Simulation summary

PET-OMat-S (machine-learned potential) run on Co3TiB2 (P6/mmm) finished: energy of formation = -0.48 eV per atom
MGGAC run on SrFeRuO6 (P312) finished: largest spin moment on one atom = 2.626 μB
DD-r2SCANH run on SO2 (Aea2), at 0.5 GPa finished: calculated band gap = 6.91 eV
MACE-MPA-0 (machine-learned potential) run on Co2ZrHfB6 (C2/m) finished: lowest optical phonon at the zone centre (negative if imaginary) = 106.2 cm⁻¹
r²SCAN run on Mn3CeB2 (P6/mmm) (remark: doubtful) finished: calculated band gap = 0.00 eV
GGA-PBEsol run on ScAg2SbS4 (P2/m) finished: volume = 19.4 Å³ per atom
PBEsol+SOC run on Heusler Co2MnSi, -1.2% biaxial strain in the (001) plane finished: calculated band gap = 0.00 eV [experiment: unstrained Co2MnSi (full-Heusler, Fm-3m): band gap = 0 eV (metallic, no gap)]
r²SCAN run on Rb2TeO2F4 (I4/m), -0.75% uniaxial strain along [100] finished: volume = 18.9 Å³ per atom
GGA-PBEsol run on Sn4AgAuNi2 (P2/m) finished: elastic Debye temperature = 249.5 K
rev-vdW-DF2 run on Mo2ZrO8 (P-3m1), +1% uniaxial strain along [11-20] (remark: doubtful: a reported test of magnetic order or of stability may not show what is said of it) finished: energy relative to the unstrained cell = -0.056 meV/atom
GGA-PBEsol run on Sn2Rh2YMg (P-3m1) finished: energy of formation = -0.69 eV per atom
GGA-PBEsol run on ordered Mg0.4Cd0.6S (I-4m2) finished: calculated band gap = 1.77 eV
EAM (force field) run on Pd2Ti5 (I4/mmm) (remark: doubtful: it relaxed to a cell whose proportions differ from the given one's by over 8%) finished: shear modulus (Hill average) = 29.72 GPa, Young's modulus (Hill average) = 82.61 GPa, elastic constant C11 = 130.8 GPa, elastic constant C12 = 124.2 GPa, elastic constant C13 = 120.8 GPa, elastic constant C33 = 133.3 GPa
LDA run on C12H12Br2Cl2CuN2 (P-1), +3% biaxial strain in the (001) plane, other dimensions held finished: largest spin moment on one atom = 0.438 μB
HSE run on cubic Ba2BiTaO6 (Fm-3m), at 5 GPa finished: mean electron mass = 0.76 electron masses
GGA-PBEsol run on PdNiGe2 (P21/m), -2.4% uniaxial strain along [001] finished: volume = 14.4 Å³ per atom
r2SCAN+D3(BJ) run on Sb4Se3 (R-3m), +3% biaxial strain in the (0001) plane finished: energy relative to the unstrained cell = 11.94 meV/atom, mean in-plane stress, positive in tension = 2.228 GPa
rMS-RPBEl run on Sn2CoPd2Au (P3m1) finished: volume = 16.3 Å³ per atom
r2SCAN+D3(BJ) run on Sn2PSe2 (R-3m), +1.6% uniaxial strain along [11-20] finished: lattice constant a = 3.872 Å, lattice constant c = 27.95 Å, density = 5.795 g/cm³, mean distance to the nearest neighbour = 2.713 Å, shortest distance from Sn to its first shell of neighbours = 2.705 Å, longest distance from Sn to its first shell of neighbours = 2.772 Å
LDA run on Pd6MnZr (P4/mmm), on the lattice of TaMnPd6 finished: net moment = 0.50 μB per atom
r²SCAN run on UO2H2 (R-3m) finished: mean electron mass = 3.03 electron masses
r²SCAN run on Fe5Sn2Si (Cmmm), +3% uniaxial strain along [010] (remark: not the ground state; doubtful: it relaxed to a cell whose proportions differ from the given one's by over 8%) finished: net moment = 1.20 μB per atom
GGA-PBEsol run on GaIn2BNP3 (P1) finished: volume = 17.3 Å³ per atom
EAM (force field) run on Cu3Ni4 (I4/mmm), -0.75% biaxial strain in the (001) plane finished: volume = 11.4 Å³ per atom
MACE-MPA-0 (machine-learned potential) run on AuAg3La4 (P4/mmm) finished: volume = 27.9 Å³ per atom
PET-OMat-S (machine-learned potential) run on CrPt12Zn3 (P4/mmm), -0.5% biaxial strain in the (001) plane finished: energy relative to the unstrained cell = 0.429 meV/atom, mean in-plane stress, positive in tension = -0.940 GPa
LDA run on Zn2Mg2SSe3 (P-42_1m) finished: onset of strong absorption (10 per μm) = 3.282 eV, reflectance at 589 nm = 22.97 %, refractive index at 589 nm = 2.839, extinction coefficient at 589 nm = 0.064, refractive index at 193 nm = 2.150, extinction coefficient at 193 nm = 1.944
GGA-PBEsol run on Lu3NiGa2Mg3 (P-62m) finished: energy of formation = -0.41 eV per atom
r²SCAN run on MgCdSe2 (Amm2) finished: onset of strong absorption (10 per μm) = 3.252 eV, reflectance at 589 nm = 19.51 %, refractive index at 589 nm = 2.575, extinction coefficient at 589 nm = 0.122, refractive index at 193 nm = 2.264, extinction coefficient at 193 nm = 1.443
HSE run on BiSn3 (I-42d) (remark: doubtful: it includes the strain energy of another functional's geometry) finished: energy of formation = 0.11 eV per atom
r2SCAN+D3(BJ) run on ordered WSe1.25Te0.75 (Cm), +2.4% uniaxial strain along [010] finished: longest distance from Te to its first shell of neighbours = 2.724 Å, mean transverse strain = -0.458 %
r2SCAN-L run on MnHf6AsP (P-6), no spin finished: volume = 18.4 Å³ per atom